Calculated properties

| Crystal | Symmetry | Method | Remark | Mixing energy relative to InGaS3 and InAlS3 in the Cc structure [meV atom⁻¹] |
|---|---|---|---|---|
| In2AlGaS6 (indium aluminum gallium sulfide) | P1 | PBE+D3(BJ) | doubtful: it includes the strain energy of another functional's geometry | 0.417 |